DFT results

With HSE, we obtain for a nitrogen interstitial (Nᵢ) in zinc oxide (charge +1, spin 1, about Cs symmetry, nucleus: Zn with 3 O at 1.92 to 1.93 Å and 1 N at 2.07 Å, 2.07 Å from the atom with the most spin, mean of 2 alike) a quadrupole coupling constant of ⁶⁷Zn of 37.2 MHz, an asymmetry of the EFG tensor of 0.09, a spin density integrated over the atom's Voronoi cell of 0.049 electrons, a s-orbital spin population in the atom's PAW sphere of 0.002 electrons, a spin-up minus spin-down p occupation in the atom's PAW sphere of 0.021 electrons and an atomic d spin population ρd (PAW sphere) of 0.025 electrons.

Calculations on an oxygen interstitial (Oᵢ) in IGZO in No. 10 (Ga and Zn ordered in rows, charge -1, spin 1/2, about Cs symmetry, nucleus: Zn with 5 O at 1.96 to 2.15 Å, 1.96 Å from the atom with the most spin, mean of 2 alike) with DD-PBE0 on HSE06 geometries (remark: this charge is never the stable one; the state is in doubt) yield a quadrupole coupling constant of ⁶⁷Zn of -17.4 MHz and a spin density integrated over the atom's Voronoi cell of -0.007 electrons.